- C$_{12}$H$_{4}$Cl$_{4}$S$_{4}$ (P2$_{1}$/c, No. 14), at 4 GPa: r2SCAN+D3(BJ)-ATM directional harmonic mean hole mass ⟨1/m$_{h}$*⟩⁻¹ 4.458 m₀